DFT results

With DFT (LDA), we obtain for tetragonal ordered GeSe0.75Te0.25 in No. 99 a lowest optical phonon frequency at Γ (imaginary shown as negative) of -59.47 cm⁻¹.